Calculated properties

Within GFN1-xTB (tight binding), SnSi3 (P-4m2) (at 1 GPa) is found to have a lowest optical phonon at the zone centre (negative if imaginary) of 68.83 cm⁻¹.
BaMnGe (P4/nmm) (at 2 GPa) was studied in SevenNet-l3i5 (machine-learned potential) (remark: doubtful: it relaxed to a cell whose proportions differ from the given one's by over 8%), where its lowest optical phonon at the zone centre (negative if imaginary) equals 66.29 cm⁻¹.
MgZrTa (Cmme) was studied in PET-OMAD-S (machine-learned potential), where its lowest optical phonon at the zone centre (negative if imaginary) equals 29.52 cm⁻¹.
cupric sulfide (CuS) (P63mc) (+2.4% biaxial strain in the (0001) plane, other dimensions held) was studied in PET-OMat-S (machine-learned potential), where its lowest optical phonon at the zone centre (negative if imaginary) equals 22.86 cm⁻¹.
IrIn6 (P4/mmm) (-3% biaxial strain in the (001) plane) was studied in PBEsol, where its lowest optical phonon at the zone centre (negative if imaginary) equals 11.92 cm⁻¹.
Within HSE06, Ba2Ni2In (R-3m) is found to have a lowest optical phonon at the zone centre (negative if imaginary) of 36.22 cm⁻¹.
Within PBEsol, BeCd3S2Se2 (R3m) (+1% biaxial strain in the (10-10) plane, other dimensions held) is found to have a lowest optical phonon at the zone centre (negative if imaginary) of 31.02 cm⁻¹.
Within LDA, Ti2S2SeTe (P3m1) is found to have a lowest optical phonon at the zone centre (negative if imaginary) of 38.39 cm⁻¹.
CdHgS2 (R3m) was studied in PBEsol, where its lowest optical phonon at the zone centre (negative if imaginary) equals 22.76 cm⁻¹.
Bi2GeTe4 (C2/m) was studied in MACE-MPA-0 (machine-learned potential), where its lowest optical phonon at the zone centre (negative if imaginary) equals 28.78 cm⁻¹.
Y3Pt2Zn (P4/mmm) (on the lattice of Y3Co2Zn) was studied in HSE06, where its lowest optical phonon at the zone centre (negative if imaginary) equals 60.03 cm⁻¹.
Within r2SCAN, Pt2AuIn (P4/mmm) is found to have a lowest optical phonon at the zone centre (negative if imaginary) of 84.72 cm⁻¹.